{"formula": "Ba2CuS3", "sg": "P-6", "xc": "GGA-PBE", "unit-cell parameter a [angstrom]": 7.253, "length of lattice vector c [angstrom]": 4.684, "ρ [g/cc]": 3.380, "average nearest-neighbor distance ⟨d_NN⟩ [angstrom]": 2.505}